Simulation summary

orthorhombic AgCoRu in Pmm2, on the lattice of RuIrCo / r2SCAN / electronic DOS in a window of about ±0.2 eV centered on the Fermi energy 0.783 states/eV per atom / degree of spin polarisation around EF -45.17 % / largest local spin magnetic moment μ_spin 2.037 μB
bct indium metal / optB88-vdW / electronic DOS in a window of about ±0.2 eV centered on the Fermi energy 0.476 states/eV per atom / ⟨vF⟩ 13.63 10⁵ m/s / Hill shear modulus 2.94 GPa / polycrystalline Young's modulus (Hill) 8.55 GPa / elastic constant C11 33.46 GPa / elastic constant C12 32.55 GPa [experiment: shear modulus 3.6 GPa, Young's modulus 10.8 GPa (face-centred tetragonal), C11 45.2 GPa (tetragonal, single crystal), C12 39.5 GPa (single crystal, 293 K)]
tetragonal CoGa₅Y in P4/mmm / BEEF-vdW / electronic DOS in a window of about ±0.2 eV centered on the Fermi energy 0.310 states/eV per atom
full-Heusler Co₂GaZr in Fm3̄m / rev-vdW-DF2+SOC / electronic DOS in a window of about ±0.2 eV centered on the Fermi energy 0.505 states/eV per atom / largest local spin magnetic moment μ_spin 0.547 μB / max. abs. orbital moment on a single atom 0.017 μB
La3Ru2Al3 in C2/m / r2SCAN / electronic DOS in a window of about ±0.2 eV centered on the Fermi energy 0.536 states/eV per atom
trigonal CaO₆Rh₂ in P3̄1m, on the lattice of SrRh2O6 / TM (remark: doubtful: the average over energy may be far from the value at the Fermi level itself, and can even change the other way) / electronic DOS in a window of about ±0.2 eV centered on the Fermi energy 0.539 states/eV per atom
Ni3Ag2Cu2 in C2/m / HSE12s (remark: doubtful: the cell isn't fully relaxed) / electronic DOS in a window of about ±0.2 eV centered on the Fermi energy 0.240 states/eV per atom / degree of spin polarisation around EF -7.71 % / largest local spin magnetic moment μ_spin 1.025 μB
orthorhombic HNiS₂ in Pmn2₁ / optB88-vdW / electronic DOS in a window of about ±0.2 eV centered on the Fermi energy 0.259 states/eV per atom
hexagonal IrLaZn in P6̄2m / HSE06 / electronic DOS in a window of about ±0.2 eV centered on the Fermi energy 0.370 states/eV per atom
monoclinic FeP₂S₄ in C2/m / LDA / electronic DOS in a window of about ±0.2 eV centered on the Fermi energy 0.443 states/eV per atom
MoAgPt in Cmmm / r2SCAN+SOC / electronic DOS in a window of about ±0.2 eV centered on the Fermi energy 0.728 states/eV per atom
monoclinic Ag₃NiPt₂ in C2/m, on the lattice of Pt2NiCu3 / r2SCAN / electronic DOS in a window of about ±0.2 eV centered on the Fermi energy 0.470 states/eV per atom / Hill shear modulus 111.5 GPa / polycrystalline Young's modulus (Hill) 307.2 GPa / Poisson's ratio (Hill) 0.378 / polycrystalline longitudinal sound velocity 5.806 km s⁻¹ / shear sound speed (polycrystalline) 2.575 km s⁻¹
La4Te3 in R-3m / HSE12s / electronic DOS in a window of about ±0.2 eV centered on the Fermi energy 0.605 states/eV per atom
tetragonal Al₄Co₂CuRu in I4/mmm / PBEsol / electronic DOS in a window of about ±0.2 eV centered on the Fermi energy 0.371 states/eV per atom
HfTi2Ga4 in Immm / r2SCAN+SOC / electronic DOS in a window of about ±0.2 eV centered on the Fermi energy 0.445 states/eV per atom
tetragonal FeMg₅Pd₄ in P4/mmm / r2SCAN+SOC (remark: doubtful) / electronic DOS in a window of about ±0.2 eV centered on the Fermi energy 0.374 states/eV per atom
tetragonal CoMnTi₆ in I4/mmm, at 4.5 GPa / r2SCAN / electronic DOS in a window of about ±0.2 eV centered on the Fermi energy 1.061 states/eV per atom
tetragonal Se₂V₅ in I4/mmm, on the lattice of Nb5Se2 / HSE12 / electronic DOS in a window of about ±0.2 eV centered on the Fermi energy 0.677 states/eV per atom
tetragonal ordered In₀.₇₅Ga₀.₂₅As in I4/mmm, -0.8% biaxial strain in the (001) plane / BEEF-vdW / electronic DOS in a window of about ±0.2 eV centered on the Fermi energy 0.564 states/eV per atom
tetragonal Ag₃Cu₄ in I4/mmm, -3% biaxial strain in the (001) plane / WC / electronic DOS in a window of about ±0.2 eV centered on the Fermi energy 0.299 states/eV per atom
tetragonal Al₂Cu₂Hf₂IrPt in P4̄m2, on the lattice of Ti2IrPtCu2Al2 / LAK / electronic DOS in a window of about ±0.2 eV centered on the Fermi energy 0.440 states/eV per atom
hexagonal AlNdZn in P6̄2m / PBEsol (remark: doubtful) / electronic DOS in a window of about ±0.2 eV centered on the Fermi energy 1.805 states/eV per atom
trigonal STe₅Zr₃ in P3m1 / HSE06+D3(BJ) / electronic DOS in a window of about ±0.2 eV centered on the Fermi energy 0.154 states/eV per atom
L12 Rh₃V, +1.6% biaxial strain in the (111) plane / LDA / electronic DOS in a window of about ±0.2 eV centered on the Fermi energy 0.600 states/eV per atom / ⟨vF⟩ 4.850 10⁵ m/s / strain energy Es 13.41 meV atom⁻¹ / average in-plane stress (σxx + σyy)/2 (tensile > 0) 10.02 GPa
Nb2TaMo6 in C2/m / MS2 / electronic DOS in a window of about ±0.2 eV centered on the Fermi energy 0.498 states/eV per atom
hexagonal IrPd₃ in P6₃/mmc / LAK / electronic DOS in a window of about ±0.2 eV centered on the Fermi energy 1.712 states/eV per atom
tetragonal CuPdSn₄ in P4/mmm, +1.5% uniaxial strain along [001] / PBEsol / electronic DOS in a window of about ±0.2 eV centered on the Fermi energy 0.352 states/eV per atom / strain energy Es 1.121 meV atom⁻¹ / σ_uniaxial (tensile > 0) 1.069 GPa
orthorhombic AsBGaSb in Pmm2 / rSCAN / electronic DOS in a window of about ±0.2 eV centered on the Fermi energy 0.027 states/eV per atom
hexagonal AlCoMg₂ in P6₃/mmc, on the lattice of Mg2PtAl / HISS / electronic DOS in a window of about ±0.2 eV centered on the Fermi energy 0.556 states/eV per atom / Hill shear modulus 23.54 GPa / polycrystalline Young's modulus (Hill) 61.84 GPa / elastic constant C11 92.98 GPa / elastic constant C12 53.10 GPa / elastic constant C13 42.33 GPa
BaPt2P in I41/amd, +3% biaxial strain in the (110) plane / PBEsol / electronic DOS in a window of about ±0.2 eV centered on the Fermi energy 0.333 states/eV per atom / strain energy Es 15.40 meV atom⁻¹ / average in-plane stress (σxx + σyy)/2 (tensile > 0) 3.254 GPa
Ta5Pb in Cmmm / TM / electronic DOS in a window of about ±0.2 eV centered on the Fermi energy 0.686 states/eV per atom
Hg2CuTi-type CoGeMn₂, -0.75% biaxial strain in the (001) plane / LDA / electronic DOS in a window of about ±0.2 eV centered on the Fermi energy 0.841 states/eV per atom / ⟨vF⟩ 1.278 10⁵ m/s / degree of spin polarisation around EF 91.10 % / largest local spin magnetic moment μ_spin 2.454 μB / magnetocrystalline anisotropy energy (positive for an easy axis) 0.017 meV atom⁻¹ / K_MCA (> 0 for an easy axis) 0.244 MJ/m³